Calculated properties

methylated amorphous SiO2 (a model of SiOCH), with 2.8 Si-CH3 and 1.4 OH per nm², reaction O-H* + Ru(EtCp)2 → O-Ru(EtCp)* + EtCpH (Ru(EtCp)2 = bis(ethylcyclopentadienyl)ruthenium) at a full inhibitor layer of pivalic acid (bound by tBuCOOH + OH* → C5H9O2* + H2O; 0.7 per nm²), 1.45 nm² cell; optB88-vdW//r2SCAN+rVV10 (remark: not checked against measurements; one patch of a glass that a learned potential made; the slab may have a lower form); transition-state energy relative to the separated reactants: 1.35 eV; transition-state energy relative to the adsorbed state: 2.35 eV; inhibitor-induced shift in transition-state energy (inhibited minus uninhibited surface, each at its best site): 0.54 eV; energy of the adsorbed products relative to the separated reactants: 0.53 eV; energy of the separated products relative to the separated reactants: 1.98 eV